First-principles data

Calculations on an O atom (bonded to 1 In, 1 Ga and 1 Zn; 2.90 Å from the defect) at an O vacancy holding one H (charge -1; as H on metal; the missing O was bonded to 1 In and 2 Ga; nearest metals Ga at 1.7 Å, Ga at 2.1 Å, Ga at 2.5 Å, In at 3.2 Å and In at 3.4 Å) in amorphous In-Ga-Zn-O (In:Ga:Zn = 1:2:1) with DFT-r2SCAN (remark: not checked against measurements; a learned potential made the glass; metals trap two of the electrons, and in HSE06 such forms are almost never as stable as charge +1; includes a lasting rearrangement of the glass; without the cell's charged background, about 0.2 eV higher per unit of positive charge; with the core hole its sign may differ) yield a ΔE<sub>B</sub>(O 1s, initial state) with respect to the pristine-film O average of -0.56 eV and an initial-state O 1s core-level binding energy shift relative to the same atom in the defect-free structure of -0.04 eV.
Calculations on an O atom (bonded to 2 Ga and 1 Zn; 2.90 Å from the defect) at an O vacancy holding one H (charge +1; as H on metal; the missing O was bonded to 2 Ga and 1 Zn; nearest metals Ga at 1.8 Å, Ga at 1.8 Å, Zn at 2.6 Å, Zn at 3.2 Å and Ga at 3.4 Å) in amorphous In-Ga-Zn-O (In:Ga:Zn = 1:3:6) with DFT-r2SCAN (remark: not checked against measurements; a learned potential made the glass; without the cell's charged background, about 0.2 eV higher per unit of positive charge; with the core hole its sign may differ) yield a ΔE<sub>B</sub>(O 1s, initial state) with respect to the pristine-film O average of 0.01 eV and an initial-state O 1s core-level binding energy shift relative to the same atom in the defect-free structure of 0.08 eV.
Calculations on an O atom (bonded to 2 Ga and 1 Zn; 3.06 Å from the defect) at an O vacancy (charge 0; the missing O was bonded to 1 Ga and 3 Zn; nearest metals Zn at 1.5 Å, Ga at 1.7 Å, Zn at 2.2 Å, Zn at 2.2 Å and Zn at 3.3 Å) in amorphous Ga-Zn oxide (Ga:Zn = 1:2) with DFT-r2SCAN (remark: not checked against measurements; a learned potential made the glass; with the core hole its sign may differ) yield a ΔE<sub>B</sub>(O 1s, initial state) with respect to the pristine-film O average of -0.23 eV and an initial-state O 1s core-level binding energy shift relative to the same atom in the defect-free structure of -0.22 eV.
With DFT-r2SCAN, we obtain for an O atom (bonded to 3 Ga; 3.04 Å from the defect) at interstitial H (charge -1; as H on metal; nearest metals Zn at 1.6 Å, Ga at 1.7 Å, Ga at 3.0 Å, Ga at 3.1 Å and Ga at 3.6 Å) in amorphous Ga-Zn oxide (Ga:Zn = 5:1) (remark: not checked against measurements; a learned potential made the glass; usually not the lowest form at this charge; without the cell's charged background, about 0.2 eV higher per unit of positive charge; with the core hole its sign may differ) a ΔE<sub>B</sub>(O 1s, initial state) with respect to the pristine-film O average of 0.52 eV and an initial-state O 1s core-level binding energy shift relative to the same atom in the defect-free structure of -0.24 eV.
With DFT-r2SCAN, we obtain for an O atom (bonded to 3 In; 2.77 Å from the defect) at an O vacancy with one H 2.6 Å away (charge -1; as H on metal; the missing O was bonded to 3 In and 1 Zn; the metals nearest to the vacant site are Ga at 1.7 Å, In at 1.7 Å, In at 2.5 Å, In at 2.9 Å and Zn at 3.2 Å) in amorphous In-Ga-Zn-O (In:Ga:Zn = 4:1:1) (remark: not checked against measurements; a learned potential made the glass; metals trap two of the electrons, and in HSE06 such forms are almost never as stable as charge +1; without the cell's charged background, about 0.2 eV higher per unit of positive charge; with the core hole its sign may differ) a ΔE<sub>B</sub>(O 1s, initial state) with respect to the pristine-film O average of -0.71 eV and an initial-state O 1s core-level binding energy shift relative to the same atom in the defect-free structure of -0.03 eV.
With DFT-r2SCAN, we obtain for an O atom (of a hydroxyl; neighbours Zn at 2.05 Å (which has 5 O), In at 2.21 Å (5 O), In at 2.50 Å (7 O); H at 0.979 Å; 0.98 Å from the defect) at interstitial H (charge -1; as a hydroxyl; nearest metals Zn at 2.6 Å, In at 2.9 Å, In at 2.9 Å, Ga at 3.0 Å and In at 3.1 Å) in amorphous In-Ga-Zn-O (In:Ga:Zn = 3:1:1) (remark: not checked against measurements; a learned potential made the glass; it may ionize in a larger cell; metals trap two of the electrons, and in HSE06 such forms are almost never as stable as charge +1; without the cell's charged background, about 0.2 eV higher per unit of positive charge; with the core hole its sign may differ) a ΔE<sub>B</sub>(O 1s, initial state) with respect to the pristine-film O average of -0.32 eV and an initial-state O 1s core-level binding energy shift relative to the same atom in the defect-free structure of -0.49 eV.
With DFT-r2SCAN, we obtain for an O atom (bonded to 4 Zn; 2.90 Å from the defect) at an O vacancy holding one H (charge +1; as H on metal; the missing O was bonded to 2 Ga and 2 Zn; nearest metals Ga at 1.8 Å, Ga at 2.1 Å, Zn at 2.4 Å, Zn at 2.4 Å and Zn at 3.5 Å) in amorphous Ga-Zn oxide (Ga:Zn = 1:1) (remark: not checked against measurements; a learned potential made the glass; without the cell's charged background, about 0.2 eV higher per unit of positive charge; with the core hole its sign may differ) a ΔE<sub>B</sub>(O 1s, initial state) with respect to the pristine-film O average of 0.03 eV and an initial-state O 1s core-level binding energy shift relative to the same atom in the defect-free structure of 0.41 eV.
With DFT-r2SCAN, we obtain for an O atom (bonded to 4 Zn; 2.97 Å from the defect) at an O vacancy holding one H (charge +1; as H on metal; the missing O was bonded to 1 Ga and 3 Zn; nearest metals Zn at 1.7 Å, Zn at 2.1 Å, Zn at 2.2 Å, Ga at 3.0 Å and Zn at 3.4 Å) in amorphous Ga-Zn oxide (Ga:Zn = 1:5) (remark: not checked against measurements; a learned potential made the glass; without the cell's charged background, about 0.2 eV higher per unit of positive charge; with the core hole its sign may differ) a ΔE<sub>B</sub>(O 1s, initial state) with respect to the pristine-film O average of 0.12 eV and an initial-state O 1s core-level binding energy shift relative to the same atom in the defect-free structure of 0.09 eV.